Calculated properties

Calculations on pyrargyrite Ag₃SbS₃ (under 1 GPa) with GGA-PBE yield a hole conductivity effective mass (directional harmonic mean) of 0.500 m₀.
With GGA-PBE, we obtain for MgHfSi2O7 (C2) (-3% uniaxial strain along [010]) (remark: doubtful) a hole conductivity effective mass (directional harmonic mean) of 2.409 m₀.
Calculations on monoclinic Sc₂Al₃BN₆ (Cm) with GLLB-SC yield an electron effective mass of 0.60 m₀.
With GGA-PBEsol, we obtain for AuCuIn2O4 (C2/m) (-1.6% uniaxial strain along [100]) a computed lowest direct bandgap of 0.380 eV.
Calculations on PtNiCu2 (Pmm2) with MACE-MPA-0 (machine-learned potential) yield a lowest ω_opt(Γ) (< 0 if imaginary) of 96.44 1/cm.
With GGA-PBE, we obtain for zinc blende GaSb a lattice parameter a of 6.219 Å, a crystal density of 5.289 g/cm3 and an average distance from each atom to its closest neighbor of 2.693 Å. Experimentally, it has a = 6.09 Å (cubic, single crystal) and a density of 5.6137 g/cm³ (single crystal, 298 K).
With GGA-PBE, we obtain for orthorhombic TaAg (Cmmm) a density of states N(E) averaged over approximately EF ± 0.2 eV of 0.686 states/eV per atom and a Fermi velocity averaged over the Fermi surface of 5.595 10⁵ m/s.
With rSCAN, we obtain for tetragonal ordered Ge₀.₅Si₀.₅O₂ (I-4) (remark: doubtful: it includes the strain energy of another functional's geometry) a heat of formation of -2.39 eV/atom.